DFT results

crystal  space group  theory  n(0)  electronic contribution to the dielectric constant  index of refraction at 589 nm  zero-frequency electronic birefringence Δn(0)  birefringence at 589 nm  absorption threshold for vertical transitions at α = 1 μm⁻¹ [eV]
Mg2Al2Se5  No. 164  r2SCAN+rVV10 shifted to the HSE06 gap  2.37  5.61  2.50  0.079  0.094  3.03